First-principles data

DFT (LDA) predicts that rock-salt ScS in Fm-3m has a c44 of 36.63 GPa, a Poisson's ratio (Hill) of 0.275, a longitudinal sound speed in the polycrystalline material of 7.265 km/s, an isotropic aggregate VS of 4.045 km/s and a Debye characteristic temperature from elastic data of 525.0 K.

HSEsol predicts that YScAlN3 in Pm has a computed lowest direct band-gap energy E_dir of 1.567 eV.

EAM (force field) predicts that CoPt2Ni in Cm (uniaxially strained by -0.5% along [100]) has an energy difference ΔE with respect to the unstrained lattice of 0.187 meV/atom and a stress along the uniaxial loading direction (positive for tension) of -0.971 GPa.

DFT-PBE predicts that a 2D form of Mo2S3Se (under an in-plane biaxial strain of +1%) has an electron effective mass of 0.46 mₑ.

HSE06@PBE predicts that Ga3AlAs3Sb in Cm has a computed lowest direct band-gap energy E_dir of 1.071 eV.

DFT-r2SCAN predicts that CdCrF5 in C2/c has a highest spin moment of any atom of 2.860 μB.

DFT-PBE predicts that rubidium cobalt fluoride in Pm-3m has a magnetization M of 0.00 Bohr magnetons per atom.

SevenNet-l3i5 (machine-learned potential) predicts that a 2D form of tungsten diselenide (under an in-plane biaxial strain of +1%) has an energy difference ΔE with respect to the unstrained lattice of 2.769 meV/atom and a mean normal membrane stress (tension positive) of 1.361 N/m.

DFT-HSE06 predicts that Sn2LaTaO6 in C2/m has a computed lowest direct band-gap energy E_dir of 3.048 eV.

optB88-vdW gives MoReS2Te2 in P3m1 (-1.5% (0001) biaxial strain) a density of states within about 0.2 eV of the Fermi energy of 0.417 states/eV per atom.

DFT-PBE predicts that CuAu-I ordered InGaAs2 in P-4m2 (remark: without LO-TO splitting) has a highest phonon wavenumber at q = 0 (without LO–TO splitting) of 230 cm^-1.

HSE03 gives Sc4InN5 in I4/m a computed energy band gap of 1.84 eV.

DFT-PBEsol predicts that Sr2ScMnO5F in Pmmm (remark: not the ground state) has a compression modulus of 147 GPa.

PBE+D3(BJ) predicts that AlBAsSb in R3m has a compression modulus of 80 GPa.

LDA (VWN) predicts that FePdNi2 in P4/mmm has a computed energy band gap of 0.00 eV.

DFT-PBEsol gives Cd3Zn5 in Pmm2 (at a pressure of 6 GPa) an a-axis length of 2.818 angstrom, a unit-cell parameter b of 8.942 angstrom, a c-axis length of 4.950 angstrom, a crystallographic density Dx of 8.841 g/cm^3, an average distance from each atom to its closest neighbor of 2.719 angstrom and a shortest Cd–neighbor distance in the first coordination shell of 2.734 angstrom.

DFT-PBEsol gives TaNb2N3 in P-6m2 an a-axis length of 2.931 angstrom, a c-axis length of 8.587 angstrom, a crystallographic density Dx of 10.62 g/cm^3, an average distance from each atom to its closest neighbor of 2.214 angstrom, a shortest Ta–neighbor distance in the first coordination shell of 2.213 angstrom and a distance from tantalum to the furthest atom in its first coordination sphere of 2.213 angstrom.

DFT-PBE gives MgZnO2 in Pm ((001) biaxial strain, ε∥ = +1%, ε⊥ = 0) an energy difference ΔE with respect to the unstrained lattice of 2.141 meV/atom and a direction-averaged in-plane stress σip (positive for tension) of 3.732 GPa.

optB88-vdW predicts that SrBa2F6 in P-3m1 (shear strain of +1.12% between the [0001] and [11-20] directions) (remark: doubtful: it includes the strain energy of another functional's geometry) has an energy difference ΔE with respect to the unstrained lattice of 0.211 meV/atom.

AM05+U predicts that sodium chromite in C2/m has a computed energy band gap of 3.02 eV.

rev-vdW-DF2 gives SnNbMoSe6 in P3m1 (at a pressure of 2 GPa) a density of states within about 0.2 eV of the Fermi energy of 0.406 states/eV per atom.

MACE-MPA-0 (machine-learned potential) predicts that Li2TaAsO6 in R3 has an atomic volume of 10.0 Å^3/atom.

DFT (LDA) gives 24R-silicon carbide ((0001) biaxial strain, ε∥ = +3.6%, ε⊥ = 0) a direction-averaged in-plane stress σip (positive for tension) of 19.09 GPa.

GFN1-xTB (tight binding) gives WZ indium arsenide a relative energy vs. the P4/mmm polymorph of -84.05 meV/atom.

DFT (LDA) predicts that MoMnB8 in P2/m has a magnetization M of 0.05 Bohr magnetons per atom.

revPBE+D3(BJ) gives LiCuInS3 in Imm2 a density of states within about 0.2 eV of the Fermi energy of 0.364 states/eV per atom.

MACE-MPA-0 (machine-learned potential) gives CaLa2ZrO6 in P21/c (remark: without LO-TO splitting) a highest phonon wavenumber at q = 0 (without LO–TO splitting) of 622 cm^-1.

GFN1-xTB (tight binding) predicts that TaW3S8 in Pmm2 has an atomic volume of 16.8 Å^3/atom.

DFT (LDA) predicts that Na2Zn3Te4 in P-43m has a computed lowest direct band-gap energy E_dir of 0.975 eV.

DFT (LDA) predicts that Pb5Ge2Si5 in P3m1 (at a pressure of 6 GPa) has a density of states within about 0.4 eV of the Fermi energy of 0.349 states/eV per atom.

DFT-PBEsol gives InGaO3 in Cm (uniaxially strained by +2% along [001]) a distance from gallium to the furthest atom in its first coordination sphere of 2.095 angstrom and a mean transverse normal strain of -0.880 %.

DFT (LDA) gives WMoS2Te2 in P-6m2 (at a pressure of 6 GPa) (remark: doubtful: the gap is so narrow that the bands may be crossed or inverted) a computed energy band gap of 0.14 eV.